r²SCAN+U gives FeSnIrO$_6$ [P$\bar{3}$1c, #163] a log moment slope with log volume of 0.21 and a hydrostatic bulk modulus of 179 GPa.

DFT-r2SCAN predicts that Y$_3$CoGa [C2/m, #12] has a log moment slope with log volume of 3.19 and a hydrostatic bulk modulus of 52.4 GPa.

DFT-r2SCAN predicts that Nb5VPt2 [P-4m2] has a log moment slope with log volume of 2.92 and a hydrostatic bulk modulus of 210 GPa.

DFT-r2SCAN gives Ti$_4$CuZn$_5$ [P4/mmm, #123] a log moment slope with log volume of 0.83 and a hydrostatic bulk modulus of 118 GPa.